First-principles data

DFT (PBE) predicts that tetragonal ordered Cd₀.₅Zn₀.₅S [P4̄m2] (biaxial ε_∥ = -3%, (001) plane) (remark: without LO-TO splitting) has a highest-frequency Γ mode without LO–TO splitting of 306 1/cm.